Simulation summary

Formula & Symmetry & System & Method & Result \\
\hline
Mg$_{3}$Sc$_{2}$N$_{4}$ & Cm & no spin & r²SCAN & V/N 13.5 Å3/atom \\
Ti3Cr3GaGe2 & P-6 & - & r²SCAN & modulus of rigidity 79 GPa; elastic modulus (E) 186 GPa \\
Cs$_{2}$LiYF$_{6}$ & Fm-3m & - & r²SCAN & modulus of rigidity 11 GPa; elastic modulus (E) 31 GPa \\
CoAl$_{2}$Se$_{4}$ & Fd-3m & - & r2SCAN+rVV10 & theoretical direct band gap 0.96 eV \\
CaFe$_{3}$O$_{4}$ & I-42m & - & r²SCAN & theoretical bandgap energy 0.48 eV \\
Li2CrNbO4 & P63/mmc & - & HSE06 & theoretical bandgap energy 2.63 eV \\
KYMo2O8 & Pbcn & - & HSE06 & theoretical direct band gap 4.99 eV \\
Al$_{4}$Ge$_{3}$SiSe$_{4}$ & Pm & - & HSE06 & theoretical bandgap energy 1.26 eV \\